Simulation summary

1. francium zinc phosphide (Fr4ZnP2) (space group R-3m, #166), point defect Si_{P}, 1 in 8: r2SCAN+D4 net spin moment of the cell 1 μB, largest spin moment on one atom 0.235 μB
2. Hf2ZrS4Se2, point defect Nb_{Zr} in a sheet, 1 in 4: HSE06 ionization potential 6.2 eV
3. intermetallic Mn3Fe5 (space group R-3m, #166): PBEsol (remark: not the ground state; doubtful) volume 10 Å³/atom
4. yttrium manganese carbide (YMnC2) (space group P63/mmc, #194): HSE06 density of states within about 0.4 eV of the Fermi level 0.212 states/eV per atom, spin polarisation near the Fermi level -19.59 %, largest spin moment on one atom 3.492 μB
5. rhodium tantalum oxide (RhTaO4) (space group P2/c, #13), point defect Mn_{Rh}, 1 in 4: r2SCAN lattice constant a 4.571 Å, lattice constant b 5.644 Å, lattice constant c 5.107 Å, mean distance from the doped site to its 6 nearest neighbours 2.019 Å, change in volume per atom -0.462 %
6. ordered ZnSn0.5Si0.5N2 (space group Pmn21, #31), point defect Ge_{Si}, 1 in 4: HSE06 calculated widest gap near the Fermi level 2.463 eV, calculated gap between filled and empty levels 2.463 eV
7. RaAgPoF (space group P4/nmm, #129), (100) slab, 9.4 Å film: PET-MAD-S 1.6 (machine-learned potential) surface energy 0.5 J/m2
8. NbSe2 (niobium diselenide) (space group P-6m2, #187), point defect Si_{Se} (site 4 of 4), 1 in 24: GFN1-xTB (tight binding) density of states within about 0.4 eV of the Fermi level 1.139 states/eV per atom
9. intermetallic Fe3Pt4PdNi4 (space group Pm, #6), neutral point defect Vac_{Fe} (next to 5 Ni and 7 Pt), 24-atom cell: r2SCAN density of states within about 0.4 eV of the Fermi level 0.592 states/eV per atom, spin polarisation near the Fermi level -42.52 %, net spin moment of the cell 26.54 μB, largest spin moment on one atom 3.368 μB
10. BiSbTe2Se, sheet: r2SCAN+D3(BJ) (remark: doubtful: it includes the strain energy of another functional's geometry) energy of mixing from BiSbTe3 and BiSbSe3 as such sheets 17.51 meV/atom
11. Co4NiSi10 (space group I4/mmm), Ir substituting for Co (site 2 of 2), 6.25% Ir: r2SCAN lattice constant a 3.773 Å, lattice constant c 26.76 Å, mean distance from the doped site to its 8 nearest neighbours 2.427 Å, change in volume per atom 1.053 %
12. intermetallic Ti5Sn3 (space group P63/mcm, #193), point defect Y_{Ti} (15-fold site), 1 in 20: LDA (remark: doubtful: it includes the strain energy of another functional's geometry) substitution energy -0.4 eV